First-principles data

Ni2MoP3 in P-6m2, (10-13) face by RPBE => adsorption energy of C by RPBE 2.26 eV, adsorption energy of O by RPBE -0.19 eV, adsorption energy of C less that of O by RPBE 2.45 eV
Ni3Mn2Sb2 in P-4m2, (100) face by RPBE => adsorption energy of C by RPBE 2.03 eV, adsorption energy of O by RPBE -0.22 eV, adsorption energy of C less that of O by RPBE 2.25 eV
SnCuLa in P6_3/mmc, (10-12) face by RPBE => adsorption energy of C by RPBE 2.34 eV
PrNi2P2 in I4/mmm, (103) surface by RPBE => adsorption energy of C by RPBE 3.18 eV, adsorption energy of CH3 by RPBE 0.87 eV, adsorption energy of C less that of CH3 by RPBE 2.32 eV
Sn3Pt2IrY3 in P-62m, (11-21) face by RPBE => adsorption energy of C by RPBE 2.56 eV
Ga2Mo2C in P6_3/mmc, (0001) face by RPBE => adsorption energy of C by RPBE 2.21 eV
Pd6Ge2P in P3, (11-22) face by RPBE => adsorption energy of C by RPBE 3.06 eV, adsorption energy of CH3 by RPBE 0.84 eV, adsorption energy of C less that of CH3 by RPBE 2.22 eV
NiTaAs in Pnma, (210) face by RPBE => adsorption energy of C by RPBE 1.95 eV, adsorption energy of O by RPBE -0.94 eV, adsorption energy of C less that of O by RPBE 2.89 eV
SmNiSb2 in P4/nmm, (001) surface by RPBE => adsorption energy of C by RPBE 3.79 eV, adsorption energy of CH3 by RPBE 0.86 eV, adsorption energy of C less that of CH3 by RPBE 2.93 eV
Ni5Mn in P2/m, (001) face by RPBE => adsorption energy of C by RPBE 2.22 eV, adsorption energy of O by RPBE 0.20 eV, adsorption energy of C less that of O by RPBE 2.02 eV
Co2AcP2 in I4/mmm, (001) face by RPBE => adsorption energy of C by RPBE 3.22 eV, adsorption energy of CH3 by RPBE 0.17 eV, adsorption energy of C less that of CH3 by RPBE 3.05 eV
Ni4B3 in Pnma, (010) face by RPBE => adsorption energy of C by RPBE 1.11 eV, adsorption energy of O by RPBE -0.97 eV, adsorption energy of C less that of O by RPBE 2.08 eV
IrThP in P6_3/mmc, (10-12) face by RPBE => adsorption energy of C by RPBE 2.13 eV
Ga3Pd2 in P-3m1, (01-11) face by RPBE => adsorption energy of C by RPBE 4.12 eV, adsorption energy of CH3 by RPBE 0.76 eV, adsorption energy of C less that of CH3 by RPBE 3.36 eV
LaPtAgSn2 in P4/nmm, (101) surface by RPBE => adsorption energy of C by RPBE 3.07 eV, adsorption energy of CH3 by RPBE 0.93 eV, adsorption energy of C less that of CH3 by RPBE 2.15 eV
InCu2Gd2 in P4/mbm, (001) face by RPBE => adsorption energy of C by RPBE 2.08 eV
Ni2DySb2 in P4/nmm, (101) face by RPBE => adsorption energy of C by RPBE 2.61 eV
half-Heusler NiVSb, (311) face by RPBE => adsorption energy of C by RPBE 2.14 eV, adsorption energy of O by RPBE -0.92 eV, adsorption energy of C less that of O by RPBE 3.06 eV
Ni2Al2Si in P3m1, (11-20) surface by RPBE => adsorption energy of C by RPBE 3.05 eV, adsorption energy of O by RPBE -0.87 eV, adsorption energy of C less that of O by RPBE 3.92 eV
RhTbP in P-6m2, (0001) face by RPBE => adsorption energy of C by RPBE 2.73 eV
RhCu4Zn in Cmmm, (131) surface by RPBE => adsorption energy of C by RPBE 2.85 eV
Zn2CuRh in P4/mmm, (111) face by RPBE (remark: relaxed again to a volume 12% larger than its try's) => adsorption energy of C by RPBE 3.54 eV, adsorption energy of CH3 by RPBE 0.98 eV, adsorption energy of C less that of CH3 by RPBE 2.57 eV
Ir2LaB2 in Fddd, (111) face by RPBE => adsorption energy of C by RPBE 2.22 eV
ReW2Si6 in Immm, (310) face by RPBE => adsorption energy of C by RPBE 1.68 eV, adsorption energy of O by RPBE -0.69 eV, adsorption energy of C less that of O by RPBE 2.37 eV
Ni2ThB2C in I4/mmm, (112) face by RPBE => adsorption energy of C by RPBE 2.64 eV
HfEuN2 in R-3m, (0001) face by RPBE => adsorption energy of C by RPBE 3.25 eV
Ir2MgB2 in Fddd, (111) face by RPBE => adsorption energy of C by RPBE 2.78 eV
Ni6Si2B in P-62m, (11-21) face by RPBE => adsorption energy of C by RPBE 2.13 eV